Hf2S2SeTe (Pm)
functional: PET-OMat-S+D3(BJ) (machine-learned potential)
atomic volume: 24.3 Å^3/atom

Sc4Rh2AuCu (R-3m), Co_Cu defect, 1 out of 4
functional: PET-OMat-S (machine-learned potential)
substitutional energy: -0.07 eV

Hf3PtAl3Ge2 (P31m), Ge_Al^{0} defect, 27-atom simulation cell
functional: r2SCAN meta-GGA
DOS within ~0.4 eV of E_F: 0.504 states/eV per atom

SiTe (Cmc21), free-standing 2D crystal, 2L
functional: HISS+SOC
ionization potential (IP): 5.06 eV

(1 0 0)-oriented CsAlH2 surface (Cmcm), 8.9 Å slab
functional: N12-SX
CBM depth below vacuum: 1.90 eV

(1 0 0)-oriented Rh3Ni7 surface (C2/m), 12.7 Å slab
functional: r2SCAN meta-GGA
remark: doubtful
surface formation energy: 2.50 J m-2

ZrPt6Sn (P4/mmm), Ga substituting for Sn, 1 in 4
functional: HSE06 hybrid DFT
substitutional energy: -0.27 eV

betaII-Li2FeSiO4
functional: r²SCAN0
remark: doubtful
calculated maximum gap around the Fermi energy: 4.556 eV

RbLiSnF6 (P312), neutral H interstitial, 27-atom cell, from the pure elements
functional: N12
remark: doubtful: it includes the strain energy of another functional's geometry
formation energy: 1.60 eV

Mg3HfTiMnN6 (C2)
functional: SevenNet-l3i5 (machine-learned potential)
Hill shear modulus: 100.5 GPa
modulus of elasticity (Hill average): 254.9 GPa
frequency of the highest optical mode at Γ in the computed cell: 657.7 1/cm
enthalpy of mixing ΔH_mix from the C2/m end members Mg3HfTi2N6 and Mg3HfMn2N6: 3.722 meV/atom
polycrystalline Poisson's ratio ν (Hill average): 0.268
v_L (polycrystal): 7.291 km/s

AgAsO3 (C2/m), (110) surface, 4.1 Å film
functional: TASK
CBM depth below vacuum: 3.57 eV

Pb4SnSe2Te3 (Cm), V_Te^{0} defect (next to 5 Pb and 1 Sn), 30-atom simulation cell
functional: r2SCAN meta-GGA
calculated maximum gap around the Fermi energy: 0.534 eV
calculated energy of the lowest unoccupied state relative to the highest occupied state: 0.534 eV